Computed values

cesium copper oxide (Cs3Cu5O4) (space group P2_1/c, #14) | DFT-r2SCAN | distance between the nearest copper and oxygen atoms 1.80 angstrom | distance between the nearest cesium and oxygen atoms 2.95 angstrom
Y-Sn-Bi compound YSnBi (space group Cmcm, #63) | r²SCAN+rVV10 | unscreened plasma energy of the conduction electrons 5.43 eV | smallest principal value of unscreened ħω_p 2.89 eV | lowest bulk plasmon energy 14.19 eV | plasmonic figure of merit −ε′/ε″ at 633 nm 0.12 | solar absorptance of an opaque sample 37 % | visible light transmittance of a 10 nm film 26 %
SbAs3Te6 (space group P2_1/m, #11) | r²SCAN + SOC | SOC-corrected r2SCAN band gap 0.36 eV
lanthanum rhodium copper silicide (La3Rh2Cu2Si4) (space group Immm, #71) | DFT-r2SCAN | Vzz(Rh) -2.76 ×10²¹ V/m² | EFG asymmetry (Rh) 0.23 | Vzz(Cu) 6.64 ×10²¹ V/m² | EFG asymmetry (Cu) 0.33 | magnitude of the Cu quadrupole coupling constant 35.3 MHz | position of the highest-frequency peak in the copper NQR spectrum 18.0 MHz